Computed values

tetragonal Bi2Th (P4/nmm, tetragonal)
functional: DFT-r2SCAN
E_f: -0.68 eV per atom

orthorhombic MoTaC (P21212, orthorhombic)
functional: DFT-r2SCAN
E_f: -0.43 eV per atom